Calculated properties

Within r2SCAN, S on Si's site with added H near the interface of HfO2/SiO2 on Si0.75Ge0.25(001) strained to Si (2.5 Å into the Si0.75Ge0.25 from interface 1, the upper (001) face of Si0.75Ge0.25 against SiO2) (remark: one site in one model; shallow levels aren't counted) is found to have a preferred charge state in the p-type limit (Fermi level at the Si$_{0.75}$Ge$_{0.25}$ VBM) of 1 e and a stable charge state at the CBM of Si$_{0.75}$Ge$_{0.25}$ of 0.00 e.

Within PBEsol, vacancy-compensated Na-doped HfO$_2$ (monoclinic, P21/c) with 6.25% Na on cation sites and 4.69% vacancies on O sites (unstressed, disorder represented by a single Hf$_{30}$Na$_2$O$_{61}$ quasirandom cell) is found to have an average clamped static dielectric constant of 17.4, a smallest principal value of ε$_r$^S (static) of 15.0, an intermediate principal clamped static permittivity ε^S of 18.3 and a largest eigenvalue of the static dielectric tensor at fixed strain of 18.9.

Substitutional rhodium on the zinc site in MgZnSe$_2$ (P$\bar{4}$m2) (alloy with ordered site occupancies) was studied in r2SCAN+rVV10, where its Q$_{Bader}$(Rh), q = +2 equals 0.42 e, its Q$_{Bader}$(Rh), q = +1 equals 0.43 e, its Q$_{Bader}$(Rh), q = 0 equals 0.45 e and its Q$_{Bader}$(Rh), q = -1 equals 0.21 e.

Within PBEsol ΔSCF on r2SCAN+rVV10 geometries, a C atom (in C2H5; bonded to 3 H and C; 2.4 Å above the adsorbate-free surface's top heavy atom) of reacted AlEt3 (split into C2H5Al (on Ga and N) and 2 × C2H5 (on Ga)) on clean GaN(10$\bar{1}$0) (at a coverage of 1.01/nm²) (remark: not checked against measurements; other products may be lower) is found to have a ΔBE(C 1s) vs. C bonded to 3 H and C in AlEt3(g) of -0.87 eV.

An O atom (bonded to 2 Si at 1.62 to 1.64 Å with an angle of 157°; 1.6 Å from the defect's centre; 0.1 Å into the Si from the Si/SiO2 interface at the channel's upper face) at a Si dangling bond (backed by two Si and one O) (charge 0; spin moment 1 μB; 0.6 Å into the Si from the Si/SiO2 interface at the channel's upper face) in a stack of Al$_2$O$_3$/SiO$_2$ gate stack on Si(001) was studied in HSE06 ΔSCF (remark: atoms' shifts narrowly missed their lab check; one small model of the interface; the mean of any spin-split line; includes this model's interface dipole), where its O 1s BE shift vs. the mean BE inside defect-free a-SiO$_2$ on the channel's top surface equals -1.42 eV.

Within r2SCAN, an O atom (bonded to 2 Ga and 1 Zn; 3.99 Å from the defect) at interstitial H (charge -1; as H on metal; nearest metals Ga at 1.6 Å, Zn at 1.9 Å, Ga at 3.0 Å, Ga at 3.3 Å and Ga at 3.6 Å) in amorphous Ga-Zn mixed oxide with a molar Ga-to-Zn ratio of 2:1 (remark: such values missed their lab check; a learned potential made the glass; usually not the lowest form at this charge; includes a lasting rearrangement of the glass) is found to have a ¹⁷O quadrupolar coupling constant C_Q of 5.48 MHz and an EFG tensor asymmetry of 0.48.

Within HSE06, Si on C's site near the interface of nitrided SiO2 on the polar faces of 4H-SiC (0.4 Å into the 4H-SiC from interface 2, the C face, (000-1), of 4H-SiC against nitrided SiO2, at a site bonded to 1 O + 3 Si, Fermi level at the VBM of 4H-SiC, against Si and graphite) (remark: one site in one model; not checked against measurements) is found to have an E$_f$ (q = +1) of 0.06 eV and an E$_f$ (q = 0) of 0.18 eV.

Within harmonic transition-state theory on r2SCAN+rVV10//rev-vdW-DF2, the dissociation of adsorbed SiH$_3$SiH$_2$ into adsorbed SiH$_3$ and SiH$_2$ on the Si-terminated Mo$_5$Si$_3$(110) surface (remark: the same calculation in rev-vdW-DF2 missed its lab check on barriers) is found to have a log10 of the forward rate constant in s⁻¹ at 200 °C of 8.9, a log10 of the forward rate constant in s⁻¹ at 300 °C of 9.5 and a log10 of the forward rate constant in s⁻¹ at 400 °C of 10.0.